formula  symmetry  method  result
Cu2In3Ga9  Immm  r2SCAN  electrons per atom (filled shells, Cu 3d) 9.7; band centre from the Fermi level (filled shells, Cu 3d) -3.51 eV; electrons per atom (filled shells, In 5s) 1.3; band centre from the Fermi level (filled shells, In 5s) -4.17 eV; electrons per atom (filled shells, In 5p) 1.5; band centre from the Fermi level (filled shells, In 5p) -4.38 eV
CoCO3  R-3c  r²SCAN+U  largest spin moment within a sphere 2.64 μB; mean spin splitting in the top 1 eV of filled states 0.050 eV; mean spin splitting in the bottom 1 eV of empty states 0.013 eV; best other order less best altermagnet 2.6 meV per magnetic atom